* Mo adatom on freestanding perfect graphene, biaxially stretched by 6%, where it lands, in a periodic sheet of 72 atoms: r²SCAN+rVV10 work function (on the atom's side) 4.10 eV
* one Ca atom on free-standing pristine monolayer 1H-NbS2, where it lands: rev-vdW-DF2 Bader charge of Ca 1.46 e, Hirshfeld moment of Ca 0.00 μB, net spin moment 0 μB, shortest Ca-S distance 2.57 Å